DFT results

compound & case & functional & remark & result \\
\hline
Si(110) with a single hydrogen atom chemisorbed on each first-layer silicon atom & etch step (*Si)(*SiH)2SiH + HF(g) → (*SiH)2SiHF + *SiH (HF breaking the Si-Si back bond), supercell cross-section 1.25 nm² & HSE06-D3(BJ)//r²SCAN+rVV10 with a ωB97M-V cluster correction & r2SCAN+rVV10 missed its lab check on barriers & activation barrier (from the adsorbed state) 2.00 eV; transition-state energy (relative to the separated reactants) 1.90 eV; reverse barrier 2.54 eV \\
methyl-terminated amorphous SiO2 with residual OH (2.8 Si-CH3 and 1.4 OH per nm²), a model of SiOCH & reaction C5H10F3OSi* + H* → C5H11F3OSi at a full inhibitor layer of (dimethylamino)dimethyl(3,3,3-trifluoropropyl)silane (bound by SiMe2(C2H4CF3)(NMe2) + H* → SiC5H10F3* + C2H7N; 0.7 per nm²), simulation cell cross-section 1.45 nm² & optB88-vdW//r²SCAN+rVV10 & r2SCAN+rVV10 missed its lab check on layers' densities and losses; a higher saddle may lie on the way; from a constrained structure, not a true saddle; one patch of a glass that a learned potential made; the saddle may be that of another motion; the slab may have a lower form & activation barrier 5.90 eV \\